Simulation summary

r2SCAN+D3(BJ) run on Li2Ge2AsP in Pm (remark: doubtful: it includes the strain energy of another functional's geometry) finished: mixing energy relative to LiGeP and LiGeAs in the R3m structure = 4.103 meV/atom